Crystal; Symmetry; System; Theory; Remark; Isotropic hyperfine parameter a(⁶⁹Ga) [MHz]; b(⁶⁹Ga) (axial hf term, A∥ = a + 2b) [MHz]
hexagonal GaN; -; Li replacing Ga next to Ca replacing Ga, charge -2, spin 1/2, about Cs symmetry, nucleus: Ga with 4 N at 1.90 to 1.96 Å, 1.9 Å from the atom with the most spin, mean of 2 alike; DD-PBE0 on HSE06 geometries; the isotropic part lacks core polarization; -99.9; -1.42
beta-Ga2O3; C2/m; C on O's site next to Mg on Ga's site, charge 0, spin 1/2, on the O site with 3 Ga at a mean 1.91 Å and the Ga site with 6 O at a mean 2.00 Å, about C1 symmetry, nucleus: Ga with 3 O at 1.83 to 1.89 Å and 1 C at 1.93 Å, 1.93 Å from the atom with the most spin; DD-PBE0 on HSE06 geometries; the isotropic part lacks core polarization; -102; 9.69
zinc-blende GaAs; -; H interstitial next to B replacing Ga, charge 0, spin 1/2, about C3v symmetry, nucleus: Ga with 4 As at 2.45 Å, 6.59 Å from the atom with the most spin, mean of 3 alike; HSE06; the isotropic part lacks core polarization; 24.8; 1.14
zinc-blende GaP; -; Hf replacing Ga, charge -1, spin 1, about C3v symmetry, nucleus: Ga with 4 P at 2.34 to 2.37 Å, 3.91 Å from the atom with the most spin, mean of 3 alike; PBEsol on HSE06 geometries; the isotropic part lacks core polarization; 127; 0.95
theta-Al2O3; -; Ga replacing Al next to F replacing O, charge 0, spin 1/2, on the Al site with 4 O at a mean 1.77 Å and the O site with 3 Al at a mean 1.83 Å, about Cs symmetry, nucleus: Ga with 3 O at 1.87 to 1.89 Å, part of the defect and with the most spin; PBEsol on HSE06 geometries; "this charge is never the stable one; the isotropic part lacks core polarization"; 4747; 55.7